DFT results

We ran r²SCAN on Mg substituting for Hf complexed with S substituting for O in m-HfO2 (charge state +4, 3-fold coordinated O site, C1 symmetry) and found that its average distance between the defect S atom and 2 neighboring O atoms is 1.520 Å and its net μ_spin is 0 Bohr magnetons.
We ran RPBE//rev-vdW-DF2 on the reaction Pt(CH3)3(Cp)* → Pt(CH3)2(Cp)* + CH3* on Si-terminated PtSi(011) (axes b < a < c) precovered with 5.7 I per nm² (A = 1.58 nm²) (remark: the surface itself rearranges; the reactant is unbound in this method, so this means little) and found that its activation energy (Ea) relative to the adsorbed reactant state is 2.21 eV.
We ran HISS on an N dangling bond (backed by two Si) near the interface of Si3N4 on Si(001) (3.3 Å into the amorphous Si3N4 from interface 2) (remark: one site in one model; shallow levels aren't counted) and found that its equilibrium charge state for any Fermi level position in the Si gap is -1 e.
We ran PBEsol ΔSCF on HSE06 geometries on an added As atom (bonded to 1 N at 1.81 Å, 1 O at 1.90 Å and 1 Si at 2.51 Å; at the interface) at a Si dangling bond (backed by two N and one O) with As in place of the Si (charge -2; at the interface) in a stack of SiO2/Si3N4 interface (remark: atoms' shifts narrowly missed their lab check; one small model of the interface) and found that its As 3d BE shift with respect to AsH3 vapour (energy zero: a-Si3N4 valence band maximum for the solid, vacuum level for the vapour) is -9.02 eV.